{"formula": "MoSe4Ti", "case": "As_Se defect (next to 1 Mo and 2 Ti) in a sheet, 6.25% As substitution", "xc": "DFT-r2SCAN", "electron work function [eV]": 5.61}
{"formula": "Ga5PtRh4", "sg": "P4/mmm", "case": "(110) slab, 8.3 Å thin film", "xc": "GAM", "electron work function [eV]": 4.55}
{"formula": "CGa2Ta4", "sg": "Pbam", "case": "(100) slab, 7.2 Å thin film", "xc": "DFT-PBEsol", "electron work function [eV]": 4.46}
{"formula": "Al3Co2Pt", "case": "(110) film, thickness: approx. 8 Å, indexing: ordered cell, substitution: Ru for outermost Al", "xc": "DFT-r2SCAN", "remark": "doubtful", "electron work function [eV]": 5.04}
{"formula": "Hf4Sb2AsP", "case": "(11-20) film, about 8 Å thick, with N for the outermost P", "xc": "DFT-r2SCAN", "electron work function [eV]": 3.89}
{"formula": "Sc7Ge2Te2", "sg": "Imm2", "case": "(010) surface, 13.7 Å film", "xc": "BEEF-vdW", "electron work function [eV]": 3.91}
{"formula": "AlAsO4", "sg": "Cmmm", "case": "(100) slab, 15.0 Å thin film", "xc": "DFT (LDA)", "electron work function [eV]": 7.98}
{"formula": "Pt5Rh4", "sg": "I4/mmm", "case": "(100) slab, 8.2 Å thin film", "xc": "DFT-HSE06", "electron work function [eV]": 4.65}
{"formula": "BiCu2Sc2", "sg": "P4/mbm", "case": "(101) slab, 5.0 Å thin film", "xc": "r2SCAN+SOC", "electron work function [eV]": 3.32}
{"formula": "V2CoPd", "sg": "P4/mmm", "case": "(110) surface, 5.5 Å film", "xc": "DFT-PBEsol", "electron work function [eV]": 4.55}
{"formula": "Al4Cr3", "sg": "I4/mmm", "case": "(100) slab, 7.5 Å thin film", "xc": "optB86b-vdW", "remark": "doubtful", "electron work function [eV]": 4.12}
{"formula": "AlMg3Zn", "sg": "C2/m", "case": "(110) slab, 8.4 Å thin film", "xc": "DFT-r2SCAN", "electron work function [eV]": 3.55}
{"formula": "SeV2", "sg": "P4/nmm", "case": "sheet, 2-layer", "xc": "HISS+SOC", "electron work function [eV]": 4.14}
{"formula": "RhSbV", "sg": "F-43m", "case": "(110) slab, 8.5 Å thin film", "xc": "DFT (LDA)", "electron work function [eV]": 4.48}
{"formula": "HfInSe2", "sg": "R3m", "case": "(11-20) surface, 7.2 Å film", "xc": "DFT-PBEsol", "electron work function [eV]": 4.20}
{"formula": "Ca3NiPd", "sg": "P2_1/m", "case": "(010) slab, 6.2 Å thin film", "xc": "DFT-r2SCAN", "electron work function [eV]": 2.75}
{"formula": "Au2IrZn5", "sg": "I4/mmm", "case": "(100) slab, 4.0 Å thin film", "xc": "r2SCAN+SOC", "remark": "doubtful: the cells may differ in a second way, such as a distortion that only some of them made, so their differences needn't come from the stated change", "electron work function [eV]": 4.38}
{"formula": "CaMg4Pd2", "sg": "P42/mnm", "case": "(001) surface, 6.6 Å film", "xc": "DFT-PBEsol", "electron work function [eV]": 3.70}
{"formula": "TiTa2W8", "sg": "C2/m", "case": "(100) surface, 15.6 Å film", "xc": "DFT-r2SCAN", "electron work function [eV]": 4.03}
{"formula": "Ag3Ga3Mg", "sg": "R-3", "case": "(10-11) slab, 12.2 Å thin film", "xc": "r2SCAN+D3(BJ)", "electron work function [eV]": 4.15}
{"formula": "Co6Si6Ta", "sg": "P6/mmm", "case": "(10-11) slab, 7.3 Å thin film", "xc": "DFT-PBEsol", "electron work function [eV]": 5.07}
{"formula": "YRhGe", "sg": "Pnma", "case": "(110) surface, 7.2 Å film", "xc": "r2SCAN+SOC", "electron work function [eV]": 3.66}
{"formula": "GaPtV", "sg": "I4mm", "case": "(110) slab, 3.9 Å thin film", "xc": "HSEsol", "electron work function [eV]": 4.70}
{"formula": "Cu3Ge", "sg": "P6_3/mmc", "case": "(10-10) slab, 13.6 Å thin film", "xc": "r2SCAN+rVV10", "electron work function [eV]": 4.75, "lab value": "Cu3Ge (Pmmn): work function 4.47 eV (epitaxial film on sapphire, average value, Kelvin probe force microscopy)"}